Simulation summary

With r²SCAN, we obtain for a Ga atom (bonded to 4 O; 3.04 Å from the defect) at an O vacancy holding one H (charge -1; as H on metal; the missing O was bonded to 3 In and 1 Ga; nearest metals Zn at 1.4 Å, In at 1.8 Å, In at 2.3 Å, Ga at 3.0 Å and Ga at 3.5 Å) in low-density amorphous InGaZnO4 (5.53 g/cm³) (remark: not checked against measurements; a learned potential made the glass; metals trap two of the electrons, and in HSE06 such forms are almost never as stable as charge +1; includes a lasting rearrangement of the glass; without the cell's charged background, about 0.2 eV higher per unit of positive charge; with the core hole its sign may differ) a ΔE_B(Ga 1s, initial state) with respect to the pristine-film Ga average of 0.60 eV and a Ga 1s BE shift (initial state only, same atom, defective minus pristine) of 0.06 eV. Calculations on a Ga atom (bonded to 4 O; 3.80 Å from the defect) at interstitial H (charge +1; as a hydroxyl; nearest metals Zn at 2.4 Å, In at 2.4 Å, Zn at 2.5 Å, Zn at 2.7 Å and Zn at 2.7 Å) in amorphous In-Ga-Zn-O (In:Ga:Zn = 1:3:2) with r²SCAN (remark: not checked against measurements; a learned potential made the glass; without the cell's charged background, about 0.2 eV higher per unit of positive charge; with the core hole its sign may differ) yield a ΔE_B(Ga 1s, initial state) with respect to the pristine-film Ga average of 0.14 eV and a Ga 1s BE shift (initial state only, same atom, defective minus pristine) of 0.08 eV. With r²SCAN, we obtain for a Ga atom (bonded to 5 O; 2.70 Å from the defect) at interstitial H (charge -1; as a hydroxyl; nearest metals Ga at 2.3 Å, Ga at 2.6 Å, Ga at 2.7 Å, In at 2.8 Å and Ga at 3.1 Å) in a-InGaO (In:Ga = 1:2) (remark: not checked against measurements; a learned potential made the glass; metals trap two of the electrons, and in HSE06 such forms are almost never as stable as charge +1; includes a lasting rearrangement of the glass; without the cell's charged background, about 0.2 eV higher per unit of positive charge; with the core hole its sign may differ) a ΔE_B(Ga 1s, initial state) with respect to the pristine-film Ga average of 0.19 eV and a Ga 1s BE shift (initial state only, same atom, defective minus pristine) of 0.14 eV. Calculations on a Ga atom (bonded to 4 O; 2.78 Å from the defect) at an O vacancy holding one H (charge +1; as H on metal; the missing O was bonded to 2 In, 1 Ga and 1 Zn; nearest metals In at 2.0 Å, In at 2.2 Å, Zn at 2.5 Å, Ga at 2.8 Å and Zn at 3.6 Å) in amorphous In-Ga-Zn oxide (In:Ga:Zn = 5:1:3) with r²SCAN (remark: not checked against measurements; a learned potential made the glass; the structure isn't a minimum in HSE06; without the cell's charged background, about 0.2 eV higher per unit of positive charge; with the core hole its sign may differ) yield a ΔE_B(Ga 1s, initial state) with respect to the pristine-film Ga average of 0.29 eV and a Ga 1s BE shift (initial state only, same atom, defective minus pristine) of 0.20 eV. With r²SCAN, we obtain for a Ga atom (bonded to 4 O; 2.77 Å from the defect) at interstitial H (charge -1; as a hydroxyl; nearest metals In at 2.6 Å, In at 2.7 Å, Ga at 2.8 Å, In at 2.8 Å and In at 3.0 Å) in a-InGaO (In:Ga = 1:1) (remark: not checked against measurements; a learned potential made the glass; the structure isn't a minimum in HSE06; metals trap two of the electrons, and in HSE06 such forms are almost never as stable as charge +1; includes a lasting rearrangement of the glass; without the cell's charged background, about 0.2 eV higher per unit of positive charge; with the core hole its sign may differ) a ΔE_B(Ga 1s, initial state) with respect to the pristine-film Ga average of -0.07 eV and a Ga 1s BE shift (initial state only, same atom, defective minus pristine) of 0.07 eV. Calculations on a Ga atom (bonded to 4 O; 3.81 Å from the defect) at interstitial H (charge -1; as a hydroxyl; nearest metals Zn at 2.4 Å, Ga at 2.4 Å, Ga at 2.9 Å, Ga at 3.1 Å and Ga at 3.6 Å) in a-GaZnO (Ga:Zn = 5:1) with r²SCAN (remark: not checked against measurements; a learned potential made the glass; metals trap two of the electrons, and in HSE06 such forms are almost never as stable as charge +1; includes a lasting rearrangement of the glass; without the cell's charged background, about 0.2 eV higher per unit of positive charge; with the core hole its sign may differ) yield a ΔE_B(Ga 1s, initial state) with respect to the pristine-film Ga average of -0.46 eV and a Ga 1s BE shift (initial state only, same atom, defective minus pristine) of -0.44 eV. With r²SCAN, we obtain for a Ga atom (bonded to 4 O; 3.98 Å from the defect) at interstitial H (charge -1; as H on metal; nearest metals Ga at 1.6 Å, Ga at 2.2 Å, Ga at 2.5 Å, Ga at 2.6 Å and Ga at 3.2 Å) in amorphous Ga2O3 (remark: not checked against measurements; a learned potential made the glass; usually not the lowest form at this charge; includes a lasting rearrangement of the glass; without the cell's charged background, about 0.2 eV higher per unit of positive charge; with the core hole its sign may differ) a ΔE_B(Ga 1s, initial state) with respect to the pristine-film Ga average of -0.08 eV and a Ga 1s BE shift (initial state only, same atom, defective minus pristine) of -0.47 eV. With r²SCAN, we obtain for a Ga atom (with a share of the trapped electrons; neighbours O at 1.88, 1.93 and 1.97 Å; nearest metal Zn at 2.97 Å; 1.75 Å from the defect) at an O vacancy (charge 0; the missing O was bonded to 1 In, 1 Ga and 1 Zn; nearest metals Ga at 1.7 Å, In at 1.8 Å, Zn at 2.5 Å, Zn at 3.3 Å and Zn at 3.5 Å) in amorphous In-Ga-Zn-O (In:Ga:Zn = 1:3:6) (remark: not checked against measurements; a learned potential made the glass; with the core hole its sign may differ) a ΔE_B(Ga 1s, initial state) with respect to the pristine-film Ga average of 0.37 eV and a Ga 1s BE shift (initial state only, same atom, defective minus pristine) of 0.09 eV. Calculations on a Ga atom (bonded to 4 O; 3.40 Å from the defect) at an O vacancy (charge +2; the missing O was bonded to 1 In and 3 Zn; nearest metals In at 2.1 Å, Zn at 2.3 Å, Zn at 2.5 Å, Zn at 2.8 Å and Ga at 3.4 Å) in amorphous In-Ga-Zn-O (In:Ga:Zn = 1:1:2) with r²SCAN (remark: not checked against measurements; a learned potential made the glass; without the cell's charged background, about 0.2 eV higher per unit of positive charge; with the core hole its sign may differ) yield a ΔE_B(Ga 1s, initial state) with respect to the pristine-film Ga average of -0.19 eV and a Ga 1s BE shift (initial state only, same atom, defective minus pristine) of 0.01 eV. Calculations on a Ga atom (bonded to 6 O; 3.62 Å from the defect) at interstitial H (charge -1; as H on metal; nearest metals In at 1.9 Å, In at 2.0 Å, Ga at 2.8 Å, Ga at 3.0 Å and In at 3.5 Å) in amorphous In-Ga-Zn-O (In:Ga:Zn = 3:2:1) with r²SCAN (remark: not checked against measurements; a learned potential made the glass; the structure isn't a minimum in HSE06; usually not the lowest form at this charge; without the cell's charged background, about 0.2 eV higher per unit of positive charge; with the core hole its sign may differ) yield a ΔE_B(Ga 1s, initial state) with respect to the pristine-film Ga average of -0.11 eV and a Ga 1s BE shift (initial state only, same atom, defective minus pristine) of 0.16 eV. With r²SCAN, we obtain for a Ga atom (bonded to 4 O; 2.38 Å from the defect) at interstitial H (charge +1; as a hydroxyl; nearest metals Ga at 2.4 Å, In at 2.5 Å, Ga at 2.5 Å, Zn at 2.6 Å and Ga at 2.9 Å) in amorphous In-Ga-Zn-O (In:Ga:Zn = 2:2:1) (remark: not checked against measurements; a learned potential made the glass; without the cell's charged background, about 0.2 eV higher per unit of positive charge; with the core hole its sign may differ) a ΔE_B(Ga 1s, initial state) with respect to the pristine-film Ga average of 0.29 eV and a Ga 1s BE shift (initial state only, same atom, defective minus pristine) of 0.04 eV. With r²SCAN, we obtain for a Ga atom (bonded to 5 O; 3.27 Å from the defect) at interstitial H (charge -1; as H on metal; nearest metals Ga at 1.6 Å, Ga at 2.6 Å, Ga at 3.1 Å, Ga at 3.2 Å and Ga at 3.3 Å) in a-InGaO (In:Ga = 1:5) (remark: not checked against measurements; a learned potential made the glass; usually not the lowest form at this charge; without the cell's charged background, about 0.2 eV higher per unit of positive charge; with the core hole its sign may differ) a ΔE_B(Ga 1s, initial state) with respect to the pristine-film Ga average of -0.51 eV and a Ga 1s BE shift (initial state only, same atom, defective minus pristine) of 0.02 eV.